Simulation summary

[optB88-vdW//rev-vdW-DF2] the reaction H2O* + I* → HI* + OH* on Si-terminated hexagonal MoSi2(10-11) (remark: not checked against measurements; the surface itself rearranges): reaction energy relative to isolated adsorbed species, without coadsorbate interactions = 0.38 eV
[r2SCAN on HSE06 geometries] Si, interstitial carbon complexed with substitutional gallium, charge 0, spin 1/2, about C2v symmetry, nucleus: Si with 4 Si at 2.33 to 2.36 Å, 3.23 Å from the atom with the most spin, mean of 4 alike: atomic spin population (Voronoi partitioning) = 0.034 electrons